Formula & Space group & System & Functional & Remark & Change in relaxed work of separation per Sn atom (bulk-to-surface segregation energy, negative if embrittling) [eV] & Relaxed (W$_{sep}$ − W$_{sep}$,pure)/W$_{sep}$,pure [%] \\
\hline
Cu & Fm-3m & cleavage through a sheet of Sn on Cu sites in the (111) plane, 18.09 Sn per nm² or 1 per primitive cell of the plane, neutral cell, cut between atomic planes 2.06 Å apart & PBEsol on rescaled r²SCAN geometries & the same calculation in r2SCAN missed its lab check & -0.62 & -54.8 \\